At the HSE level, ordered LiBeP0.5As0.5 (space group P-6m2) shows a calculated smallest direct gap of 2.440 eV.

At the r²SCAN level, Ti2Se (space group P6_3/mmc) (at the lattice parameters of Hf2Se) shows a ⟨dNN⟩ of 2.756 Å and an average of the 6 shortest interatomic distances from the Ti site of 2.891 Å.

According to r²SCAN, tetragonal SrTiO3 (space group I4/mcm) (strained +3.6% in shear between [110] and [001]) has a strain-induced change in total energy of 5.425 meV/atom and a shear stress τ of 4.185 GPa.

According to LDA, Ta2Au (space group Fmmm) has a density of states within about 0.2 eV of the Fermi energy of 0.617 states/eV per atom and a ⟨vF⟩ of 5.112 10⁵ m/s.

At the PET-OMat-S (machine-learned potential) level, In4Al2As3Bi3 (space group P3m1) shows a softest optical mode frequency at q = 0 (negative if unstable) of 13.48 cm-1.

According to HSE06+D3, SbNS2Cl6 (space group Immm) has a calculated smallest direct gap of 3.043 eV.

At the PBEsol+SOC level, Ti2ZrAl6 (space group P6/mmm) (remark: doubtful: it includes the strain energy of another functional's geometry) shows an E_form of -0.3 eV/atom.

According to GGA-PBEsol, ZnSiN2 (space group I-42d) (-1% biaxial strain in the (110) plane) has a static relative permittivity of 9.

At the GGA-PBEsol level, Ti4HfC4 (space group I4/m) shows a density of states within about 0.2 eV of the Fermi energy of 0.276 states/eV per atom, a Hill-averaged shear modulus GH of 160.4 GPa, a polycrystalline Young's modulus (Hill) of 386.0 GPa, an elastic tensor component C11 of 444.9 GPa, an elastic tensor component C12 of 87.65 GPa and an elastic tensor component C13 of 96.40 GPa.

According to r²SCAN, LaSrMg4 (space group F-43m) has a volumetric mass density of 3.013 g cm⁻³, a ⟨dNN⟩ of 3.319 Å, an a-axis lattice constant of 8.937 Å and an average of the 16 shortest interatomic distances from the La site of 3.744 Å.

According to HSE, ScMnRuSi2 (space group I-4m2) has an atomic volume of 15 Å³/atom.

At the PBEsol+SOC level, Co4FeRu3 (space group Im-3m) shows a density of states within about 0.2 eV of the Fermi energy of 1.655 states/eV per atom, a max. atomic spin moment ms of 3.003 μ_B and a maximum on-site orbital magnetic moment (absolute value) of 0.083 μ_B.

According to HSE, Zn2SSe (space group I-42d) (+0.5% biaxial strain in the (110) plane) has an εzz (z normal to the (110) plane) of -0.361 %.

At the PBE0 level, ordered Mg0.25Cd0.75S (space group P-4m2) shows a calculated smallest direct gap of 3.266 eV.

According to GGA-PBEsol, BiInS3 (space group P2_1/m) has a Hill-averaged shear modulus GH of 15.11 GPa, a polycrystalline Young's modulus (Hill) of 38.26 GPa, a Poisson's ratio (Voigt–Reuss–Hill average) of 0.266, a polycrystalline P-wave velocity of 2.909 km s⁻¹ and a polycrystalline transverse sound velocity of 1.642 km s⁻¹.

At the Hartree-Fock level, ordered Rb0.5K2.5P (space group P3m1) ((0001) biaxial strain, ε = +1.5%) (remark: without LO-TO splitting) shows a highest Γ-point phonon frequency of 184 cm-1.